Computed values

compound & space group & system & method & remark & result \\
\hline
Sc5 Te8 & C2/m, no. 12 & - & PBEsol & - & density of states N(E) averaged over approximately EF ± 0.4 eV 0.272 states/eV per atom \\
Ag1 Ir1 Mo1 W1 & Pmma, no. 51 & (001) surface plane, 9.8 Å slab & HSE06 & - & work function Φ 4.14 eV \\
TiAl3-type Pd3In & I4/mmm & Sn substituting for In, 1 in 8 & r²SCAN & doubtful: the average over energy may be far from the value at the Fermi level itself, and can even change the other way & density of states N(E) averaged over approximately EF ± 0.4 eV 0.446 states/eV per atom \\
In1 La5 Rh2 & Fmmm, no. 69 & Pd at the Rh position, 1 in every 8 substituted & HSE06 & - & density of states N(E) averaged over approximately EF ± 0.4 eV 0.854 states/eV per atom \\
Al1 Mg1 Nb1 Ru1 & F-43m, no. 216 & (110) surface plane, 4.4 Å slab & r²SCAN & - & mean nearest-neighbour (NN) spacing 2.546 angstrom; separation of the film's two opposite outermost atomic planes 3.248 angstrom; shortest interatomic distance d_min 2.453 angstrom \\
Co2 Ge2 Ni2 Pd2 Si1 & Pm, no. 6 & - & r²SCAN & - & formation energy from the elements -0.31 eV/atom \\
Pt1 Zn8 & I4/mmm, no. 139 & - & HISS & - & atomic volume 14.3 Å^3/atom \\
As3 Cd2 P1 Si2 & C2, no. 5 & Ge at the P position, 1 in every 4 substituted & r2SCAN+rVV10 & - & energy of substitution 1.52 eV \\
Ag1 Mg2 Y1 & Cmcm, no. 63 & Ti at the Y position, 1 in every 8 substituted & HSE06 & - & density of states N(E) averaged over approximately EF ± 0.4 eV 0.496 states/eV per atom; near-EF spin polarization -1.06 %; maximum spin magnetic moment on a single atom 1.658 Bohr magnetons \\
Bi8 Hf1 In7 & C2, no. 5 & closely spaced dopants & r²SCAN & - & density of states N(E) averaged over approximately EF ± 0.4 eV 0.461 states/eV per atom \\
ordered Si1.5Ge0.5C & Pmn21, no. 31 & (110) surface plane, 8.9 Å slab & PBEsol & - & work function Φ 4.43 eV \\
Bi1 In2 Sb1 Te6 & - & freestanding sheet & HSE03 & doubtful & conduction band minimum below the vacuum level 4.65 eV \\